Computed values

Q: What does DFT (r2SCAN) give for NiAuGa4 in P4/mmm?
A: The volume is 16.7 Å³ per atom.

Task: estimate the r2SCAN+rVV10 result for Ga4SiSe7 in Pc.
Answer: formation energy -0.55 eV per atom

Q: What does hybrid DFT (HSE06) give for FeRh2Ir8 in C2/m?
A: The calculated band gap is 0.00 eV.

Q: What does r2SCAN+rVV10 give for TlCaSBr in R3m?
A: The volume is 28.9 Å³ per atom.

Q: What does DFT (r2SCAN) give for Ca2Ni3AgAs4 in P-4m2?
A: The field gradient Vzz (Ca) is 0.56 ×10²¹ V/m², the field gradient's asymmetry (Ca) is 0.49, the quadrupole coupling size (Ca) is 0.551 MHz, the highest NQR line (Ca) is 0.115 MHz, the field gradient Vzz (Ag) is 0.23 ×10²¹ V/m² and the field gradient's asymmetry (Ag) is 0.00.

Task: estimate the DFT (r2SCAN) result for Mg2Ag3Ga2 in C2/m.
Answer: states at the Fermi level 0.24 per eV per atom

Task: estimate the r2SCAN shifted to the HSE06 gap result for Ca2MgS3 in P-3m1.
Answer: onset of direct absorption at 1 per μm 4.51 eV, calculated onset above band gap 0.94 eV, onset of direct absorption at 10 per μm 4.71 eV, direct absorption at 589 nm 0.00 per μm and efficiency of an ideal solar cell 0.5 μm thick by direct absorption 0.0 %

Task: estimate the DFT (r2SCAN) result for Li2MnSiSe4 in Pmn2_1.
Answer: electron density of states mass 2.0 m_e, effective density of conduction states at 300 K 6.9e+19 per cm³, distance to the next conduction band of its spin 0.02 eV, hole mass 2.2 m_e, hole density of states mass 2.7 m_e and effective density of valence states at 300 K 1.1e+20 per cm³

Q: What does DFT (r2SCAN) give for Mg3Ag2Zn9 in Immm?
A: The formation energy is -0.03 eV per atom.

Task: estimate the r2SCAN+U result for CeAgP4O12 in P2_1/c.
Answer: formation energy -2.55 eV per atom

Task: estimate the r2SCAN+rVV10 result for disulfur dichloride (S2Cl2) in Fdd2.
Answer: hole mass (along b) 4.8 m_e, hole mass (along c) 6.4 m_e and hole mass (along a) 12 m_e

Q: What does DFT (r2SCAN) give for Ni4Cu in I4/m?
A: The site moments (Ni) is 0.72 μB.